First-principles data

| formula | symmetry | system | theory | E_vac − E_CBM [eV] |
|---|---|---|---|---|
| CsScCdBr₆ | P312, no. 149 | (112̄0) slab, 7.0 Å thick film | GGA-PBEsol | 3.9 |